{"compound": "amorphous SiO2 of low density", "system": "one CH4 molecule", "method": "transition-state theory on r2SCAN on r2SCAN+rVV10 geometries", "remark": "not checked against measurements; the glass is a bond-switching model; uncertain by an order of magnitude or more; a real film may be far more permeable", "log10 P (P in mol m⁻¹ s⁻¹ Pa⁻¹, dilute gas, 25 °C, median of 5 cells)": -21.0, "log10 P (P in mol m⁻¹ s⁻¹ Pa⁻¹, dilute gas, 200 °C, median of 5 cells)": -18.5, "log10 P (P in mol m⁻¹ s⁻¹ Pa⁻¹, dilute gas, 400 °C, median of 5 cells)": -17.1, "log10 P (P in mol m⁻¹ s⁻¹ Pa⁻¹, dilute gas, 900 °C, median of 5 cells)": -15.6}
{"compound": "methylated silica glass (SiCOH) with three Si atoms for every two methyl groups (simulation cell Si27C18O45H54)", "system": "one HCl molecule, at one cell's bottleneck, centred 1.96 Å from the nearest atom of the undisturbed glass, closest contact H to O 1.91 Å", "method": "transition-state theory on r2SCAN+rVV10", "remark": "not checked against measurements; the glass is a bond-switching model; a lower path may be missing; uncertain by an order of magnitude or more; a real film may be far more permeable", "log_10 of the 200 °C dilute-gas permeability through that cell, expressed in mol s⁻¹ m⁻¹ Pa⁻¹": -13.8, "log_10 of the 400 °C dilute-gas permeability through that cell, expressed in mol s⁻¹ m⁻¹ Pa⁻¹": -14.1}
{"compound": "F-doped silicon oxide (SiOF) with 7 at.% F (amorphous Si36F8O68 model)", "system": "one N2 molecule", "method": "transition-state theory on r2SCAN on r2SCAN+rVV10 geometries", "remark": "not checked against measurements; the glass is a bond-switching model; uncertain by an order of magnitude or more; a real film may be far more permeable", "log10 P (P in mol m⁻¹ s⁻¹ Pa⁻¹, dilute gas, 25 °C, median of 5 cells)": -28.9, "log10 P (P in mol m⁻¹ s⁻¹ Pa⁻¹, dilute gas, 200 °C, median of 5 cells)": -23.7, "log10 P (P in mol m⁻¹ s⁻¹ Pa⁻¹, dilute gas, 400 °C, median of 5 cells)": -20.9, "log10 P (P in mol m⁻¹ s⁻¹ Pa⁻¹, dilute gas, 900 °C, median of 5 cells)": -18.1}
{"compound": "H-free amorphous silicon oxycarbide with 9 at.% C (Si42C10O64 model)", "system": "one triplet O2 molecule, at one cell's bottleneck, in a ring of 7 Si and 7 O atoms, centred 2.36 Å from the nearest atom of the undisturbed glass, closest contact O to O 2.48 Å", "method": "transition-state theory on r2SCAN+rVV10", "remark": "not checked against measurements; the glass is a bond-switching model; the search can miss sites where the gas takes an electron or reacts; uncertain by an order of magnitude or more; a real film may be far more permeable", "log_10 of the 25 °C dilute-gas permeability through that cell, expressed in mol s⁻¹ m⁻¹ Pa⁻¹": -24.5, "log_10 of the 200 °C dilute-gas permeability through that cell, expressed in mol s⁻¹ m⁻¹ Pa⁻¹": -21.1, "log_10 of the 400 °C dilute-gas permeability through that cell, expressed in mol s⁻¹ m⁻¹ Pa⁻¹": -19.4, "log_10 of the 900 °C dilute-gas permeability through that cell, expressed in mol s⁻¹ m⁻¹ Pa⁻¹": -17.4}